## zinc-blende ZnSe (F$\bar{4}$3m), (001) in-plane biaxial strain of +2.4%
GW (G₀W₀@PBEsol) results
calculated band gap: 2.08 eV
measured: unstrained ZnSe (F-43m): band gap 2.69 eV (direct)

## Cd$_5$ZnS$_3$Se$_3$ (P3m1), (0001) in-plane biaxial strain of +0.5%
DFT (LDA) results
calculated band gap: 0.56 eV

## La2FeAlO6 (R-3), +2.4% uniaxial strain along [1-100]
DFT (PBEsol) results
remark: doubtful: the cells may be in different spin or electronic states, so their differences needn't come from the stated change
calculated band gap: 0.41 eV

## hexagonal La2O2S (P-3m1)
PBE0@PBE results
calculated band gap: 5.10 eV

## Cs$_4$RbF$_5$ (C2/m)
HSE06@PBE results
calculated band gap: 7.24 eV

## Cd$_3$S$_2$Se (C2/m)
HSE06@PBE results
remark: doubtful: the step to a band edge, which was taken from another method's bands, may not hold here
calculated band gap: 0.66 eV

## Mg$_4$SnN$_4$ (P$\bar{4}$3m)
DFT (PBEsol) results
calculated band gap: 0.66 eV

## ferroelectric lithium niobate, +0.5% strain applied along the [1$\bar{1}$00] axis
HSE06@PBE results
calculated band gap: 5.44 eV
measured: unstrained LiNbO3 (trigonal, R3c): band gap 4.0 eV